DFT results

| Compound | System | Theory | Remark | AEA [eV] |
|---|---|---|---|---|
| gaseous InPhCl | name: chloro(phenyl)indium | ωB97M-V//ωB97X-D3(BJ) | not checked against measurements | 2.43 |